r²SCAN+rVV10 run on VOBr₂ bilayer finished: work of adhesion (Wad) = 0.242 J m⁻², shear-mode force constant per unit area = 20.9 GPa/nm, interlayer gap between outermost atomic planes = 2.81 Å
r²SCAN+rVV10 run on film of fcc Ag(110) on cubic Cu₃NbS₄(110), coincidence cell 3 (remark: this method failed a lab check: work of separation) finished: ideal work of separation (W_sep) = 0.962 J m⁻²
r²SCAN+rVV10 run on I4/mmm Rb2HgO2(001) on P63/mmc BN(0001) finished: ideal work of separation (W_sep) = 0.258 J m⁻², minimum interfacial distance = 3.26 Å, interface dipole = -0.264 eV
r²SCAN+rVV10 run on Fm-3m Ag(110) on R-3m NaScO2(10-14), fit 2 (remark: this method failed a lab check: work of separation) finished: ideal work of separation (W_sep) = 0.680 J m⁻²
r²SCAN+rVV10 run on P2/c InTaO4(010) on R-3 MgPdF6(01-12) finished: ideal work of separation (W_sep) = 0.636 J m⁻², minimum interfacial distance = 2.22 Å, interface dipole = -0.312 eV
r²SCAN+rVV10 run on film of tetragonal TiSb₂(112) on rhombohedral Ti₅Al₂C₃(0001) finished: ideal work of separation (W_sep) = 3.14 J m⁻², minimum interfacial distance = 2.70 Å, contact potential = -0.312 eV
r²SCAN+rVV10 run on film of L12 Ni₃Si(110) on cubic Mo₃Ge(100), coincidence cell 3 finished: ideal work of separation (W_sep) = 4.73 J m⁻², minimum interfacial distance = 2.24 Å, contact potential = 0.579 eV
r²SCAN+rVV10 run on film of hexagonal Pd₂Ge(101̄0) on trigonal Sc₂C(0001) finished: ideal work of separation (W_sep) = 3.44 J m⁻², minimum interfacial distance = 2.53 Å, contact potential = 0.468 eV
r²SCAN+rVV10 run on film of cubic CsHgF₃(110) on cubic GaAs(110) finished: ideal work of separation (W_sep) = 1.22 J m⁻², minimum interfacial distance = 1.85 Å, interface dipole = -0.0262 eV
r²SCAN+rVV10 run on P4/mmm Ba2Nb5O9(001) on R-3m Sb2Te2Se(0001) (remark: this method failed a lab check: work of separation) finished: ideal work of separation (W_sep) = 0.739 J m⁻²
r²SCAN+rVV10 run on film of orthorhombic Ag₂SO₄(011) on cubic Ge(110) finished: ideal work of separation (W_sep) = 1.16 J m⁻², minimum interfacial distance = 1.93 Å, interface dipole = 0.0786 eV
r²SCAN+rVV10 run on film of PuBr3-type DyCl₃(010) on cubic Si(110) finished: ideal work of separation (W_sep) = 0.203 J m⁻², minimum interfacial distance = 3.43 Å, interface dipole = -0.314 eV
r²SCAN+rVV10 run on film of bcc Na(110) on cubic ScPd₃(110), coincidence cell 3 finished: ideal work of separation (W_sep) = 1.72 J m⁻², minimum interfacial distance = 2.78 Å, contact potential = -1.58 eV
r²SCAN+rVV10 run on film of bcc Nb(111) on orthorhombic PbBr₂(001) (remark: this method failed a lab check: work of separation) finished: ideal work of separation (W_sep) = 1.52 J m⁻²
r²SCAN+rVV10 run on film of TiSi₂(001) [Fddd] on SnSe(100) [Pnma] (remark: this method failed a lab check: work of separation) finished: ideal work of separation (W_sep) = 0.848 J m⁻²
r²SCAN+rVV10 run on C2/m CuAl(11-2) on Fm-3m CaO(100) (remark: this method failed a lab check: work of separation) finished: ideal work of separation (W_sep) = 1.11 J m⁻²
r²SCAN+rVV10 run on P63/mmc Re(10-11) on I41/amd ZrSiO4(110) (remark: this method failed a lab check: work of separation) finished: ideal work of separation (W_sep) = 1.74 J m⁻²
r²SCAN+rVV10 run on Fm-3m PaN(100) on Fm-3m ScAs(100) finished: ideal work of separation (W_sep) = 1.64 J m⁻², minimum interfacial distance = 2.91 Å, contact potential = -1.59 eV
r²SCAN+rVV10 run on film of TiSi₂(001) [Fddd] on L21 Co₂FeAl(111) finished: ideal work of separation (W_sep) = 4.12 J m⁻², minimum interfacial distance = 2.12 Å, contact potential = -0.229 eV
r²SCAN+rVV10 run on film of cubic FeCo(110) on cubic InP(110) (remark: this method failed a lab check: work of separation) finished: ideal work of separation (W_sep) = 2.24 J m⁻²
r²SCAN+rVV10 run on R-3m RbLuS2(0001) on F-43m ZnS(110), fit 2 finished: ideal work of separation (W_sep) = 0.183 J m⁻², minimum interfacial distance = 3.49 Å, interface dipole = -1.61 eV
r²SCAN+rVV10 run on P-3m1 Ti2O(0001) on Fm-3m Cu(100), fit 2 finished: ideal work of separation (W_sep) = 4.19 J m⁻², minimum interfacial distance = 2.52 Å, contact potential = 0.105 eV
r²SCAN+rVV10 run on film of cubic SrO(100) on antiperovskite Sr₃BiN(110), coincidence cell 2 finished: ideal work of separation (W_sep) = 0.522 J m⁻², minimum interfacial distance = 2.53 Å, interface dipole = -0.505 eV
r²SCAN+rVV10 run on film of AlB2-type YSi₂(112̄0) on tetragonal TlInSe₂(100) (remark: this method failed a lab check: work of separation) finished: ideal work of separation (W_sep) = 0.474 J m⁻²